| formula | symmetry | theory | result |
|---|---|---|---|
| Gd$_{3}$Ta$_{2}$N$_{6}$ | I4/mmm | r2SCAN meta-GGA | computed band gap including spin-orbit coupling 0.00 eV |
| BaAg$_{2}$GaSe$_{4}$ | I222 | r2SCAN+rVV10 | mean net atomic charge of Ag from Bader analysis 0.34 e; mean net atomic charge of Ba from Bader analysis 1.46 e; mean net atomic charge of Ga from Bader analysis 1.08 e; mean net atomic charge of Se from Bader analysis -0.80 e |